First-principles data

orthorhombic Zr2O3S (Pcca, No. 54), temperature: 300 by Boltzmann equation in PET-MAD, on a structure that the potential relaxed and DFT didn't -> average lattice thermal conductivity at 300 K from the Boltzmann transport equation with a machine-learned potential 3.85 W/(m·K), κL along the highest-κL direction (BTE, MLIP, 300 K) 5.02 W/(m·K), lowest directional lattice thermal conductivity at 300 K from the Boltzmann transport equation with a machine-learning interatomic potential 1.96 W/(m·K), lattice thermal conductivity anisotropy ratio κ_max/κ_min at 300 K (BTE, machine-learned potential) 2.56, average lattice thermal conductivity without isotope scattering at 300 K from the Boltzmann transport equation with a machine-learned interatomic potential 3.87 W/(m·K), average phonon linewidth-to-frequency ratio at 300 K from the Boltzmann transport equation with a machine-learned interatomic potential 3.96 %